[r²SCAN] Ta3Ge2 (space group P4/mbm): hyperbolic bandwidth = 0.00 eV, average interband ε₂ between 800 and 2500 nm = 40
[r2SCAN+rVV10] KZn(O2)Cl3 (space group P21/c): average volume per atom = 25.2 Å³/atom
[r²SCAN] Mg3Ag5 (space group Cmmm): DOS(E_F) = 0.29 per eV per atom
[r2SCAN+rVV10 shifted to the HSE06 gap] CH2ClF (space group P21): n(589 nm) at 43° from the a axis = 1.50, refractive index n_b at 589 nm = 1.51, principal refractive index at 589 nm (axis inclined 24° to c) = 1.66
[r²SCAN] KSr(BH4)3 (space group Pna21): potassium electric field gradient (V_zz) = 0.68 ×10²¹ V/m², potassium electric field gradient (EFG) asymmetry parameter = 0.08, magnitude of C_Q(K) = 0.989 MHz, highest nuclear quadrupole resonance frequency of potassium = 0.495 MHz, strontium electric field gradient (V_zz) = -1.41 ×10²¹ V/m², strontium electric field gradient (EFG) asymmetry parameter = 0.98
[r²SCAN] Hf4Nb2C3S3 (space group C2/c): density of states at the Fermi energy including spin-orbit interaction = 0.35 per eV per atom, cohesive energy with SOC = 7.01 eV per atom
[HSE06] Ruddlesden–Popper NaSmTiO4 (space group P4/nmm) (remark: 4f levels left out): calculated smallest direct band-gap energy E_g,dir = 4.28 eV
[r²SCAN] LuCuAl (space group P-62m): nearest-neighbour Cu–Al distance = 2.56 angstrom, nearest-neighbour Lu–Cu distance = 2.85 angstrom